Simulation summary

chromium at the Σ13 (510)[001] symmetric tilt boundary of body-centered cubic Mo, 1 solute atom per 0.76 nm² by DFT-PBEsol (remark: only its sign in r2SCAN was checked against measurements) -> solute-induced change in the work of separation per solute atom in the Rice-Wang model, solute staying where cleavage leaves it (negative = embrittling) 0.39 eV
rhenium at the Σ5 (210)[001] symmetric tilt grain boundary in fcc copper, 1 solute atom per 0.86 nm² by DFT-r2SCAN (remark: only its sign was checked against measurements) -> ΔW_sep per solute atom (Rice-Wang), solute at the most stable site of either fracture surface, negative for embrittlement -0.20 eV, work of separation with solute minus that without, per area (solute at the most stable site of either fracture surface) -0.04 J/m2
Te at the coincidence interface of Cu(111) with Ru(0001), one solute atom per 0.72 nm², matched at 13:12 surface cells, rotated by 16.1°, Ru strained by -2.7% and -2.7% by DFT-PBEsol (remark: the same calculation in r2SCAN missed its lab check; an idealized interface, with no sites tried inside the Ru; the conductor would break within itself first) -> Rice-Wang ΔW_sep per solute, solute retained on the cleaved Ru surface (< 0 embrittling) -2.93 eV
Mg on the Si site at the (113) twin boundary in C54 TiSi₂, one impurity atom per 0.72 nm², a being the shortest cell edge and c the longest by RPBE (remark: not checked against measurements; the fracture surfaces are metastable) -> ΔW_sep per solute atom (Rice-Wang), solute at the most stable site of either fracture surface, negative for embrittlement -0.26 eV
Cu occupying the Si site at the Σ9 (221)[11̄0] symmetric tilt grain boundary of fluorite-type CoSi₂, 1 solute atom per 1.27 nm² by RPBE (remark: not checked against measurements) -> solute-induced change in the work of separation per solute atom in the Rice-Wang model, solute staying where cleavage leaves it (negative = embrittling) 0.08 eV
Pt at the Cu(111)/TaN(0001) coincidence interface with N-terminated WC-type TaN, 0.66 nm² of interface per solute atom, surface cell ratio 4:3, relative rotation 30°, residual TaN strain -0.6% / -0.6% by RPBE (remark: the same calculation in r2SCAN missed its lab check; an idealized interface, with no sites tried inside the TaN; the fracture surfaces are metastable) -> Rice-Wang ΔW_sep per solute, solute retained on the cleaved Cu surface (< 0 embrittling) -0.06 eV
interstitial H at the Σ5 (310)[001] STGB in CaF2-type NiSi₂, 1 solute atom per 0.92 nm² by DFT-r2SCAN (remark: not checked against measurements; the fracture surfaces are metastable; the cut leaves faces that lie above the crystal's plain ones) -> ΔW_sep per solute atom (Rice-Wang), solute at the most stable site of either fracture surface, negative for embrittlement -1.12 eV, work of separation with solute minus that without, per area (solute at the most stable site of either fracture surface) -0.20 J/m2, fracture-surface segregation energy, lowest over the sites of both surfaces, relative to interstitial solute in bulk NiSi₂ (negative = attractive) -2.38 eV